Computed values

According to r²SCAN, PdAuSn2 (P-3m1) has a volume of 21.4 Å³ per atom.

According to r²SCAN, tetragonal CaS2Y (P4/nmm, #129) has a volume of 21.9 Å³ per atom.

At the r²SCAN with spin-orbit coupling, ΔSCF scaled to measurement level, Ruddlesden-Popper Ba2O4Zr shows an energy of Bi³⁺'s A band in absorption of 4.25 eV.

At the r²SCAN+rVV10 level, triclinic Rb3SbTe4 (P1, #1) shows a formation energy of -0.78 eV per atom.

At the VASP (PBE) level, the Li–O center in Ga17In19N36 (layer thickness 4 nm) shows a level above the valence edge of 0.2279 eV, a log10 of the SRH lifetime of -4.97 s and an internal quantum efficiency at 1000 A/cm² of 36.1 %.

According to GGA-PBEsol, the −2.5%-strained Pt/Co3/Zn2 heterostructure has a strain energy of magnet and cap of 1.82 J/m².

At the r²SCAN level, orthorhombic Mg2NdRu (Cmcm, #63) (remark: 4f moments left out) shows a magnetic moment of 0.00 μB per atom.

At the r²SCAN+rVV10 level, the (112) tetragonal Br4Cs2Pd surface (P4_2/mnm, #136) shows a surface energy of 0.19 J/m².

According to our DFT code (r²SCAN), Ge:Ga (N_Ga = 10^20.37 cm⁻³, T_growth = 900 °C) has an acceptor level of 0.00847 eV.

At the r²SCAN level, chalcopyrite MgP2Si shows a density of 2.28 g/cm³, an energy above competing phases of -77 meV/atom and a cohesive energy of 3.81 eV/atom. When it is measured, the density is 2.29 g/cm³ (chalcopyrite, from lattice constants).

According to r²SCAN, tetragonal MnNbO6Sr2 (I4/m, #87) has a formation energy of -2.97 eV per atom.

According to r²SCAN+D3, rhombohedral BaBrF4La (R3m, #160) has a density of 5.37 g/cm³ and an energy above competing phases of 78 meV/atom.